[LAK on r2SCAN geometries] non-crystalline In–Ga–Zn oxide with [In]:[Ga]:[Zn] = 1:1:2, O atom (bonded to 1 In and 3 Zn; 3.07 Å from the defect) at interstitial H (charge -1; as a hydroxyl; nearest metals Zn at 2.3 Å, Zn at 2.4 Å, In at 2.5 Å, Ga at 2.6 Å and Ga at 2.8 Å) (remark: such values missed their lab check; a learned potential made the glass; it may ionize in a larger cell; metals trap two of the electrons, and in HSE06 such forms are almost never as stable as charge +1): nuclear quadrupole coupling constant C_Q of ¹⁷O = 1.89 MHz
[transition-state theory on ωB97M-V//r2SCAN+rVV10] amorphous Al2O3 with 7.2 OH per nm², reaction C5H7O2* + H* → Hacac at a full inhibitor layer of acetylacetone (enol) (bound by Hacac + OH* → C5H7O2* + H2O; 3.6 per nm²), 1.11 nm² cell (remark: r2SCAN+rVV10 missed its lab check on layers' densities and losses; one patch of a glass that a learned potential made; the slab has a lower form): Arrhenius activation energy in the forward direction at 250 °C = 1.09 eV, 250 °C rate constant in the forward direction, as log10(k/s⁻¹) = 2.9, log10 of the back-reaction rate constant in s⁻¹ at 250 °C = 7.0, log10 k_des (k_des in s⁻¹) for the gaseous product at 250 °C = 11.9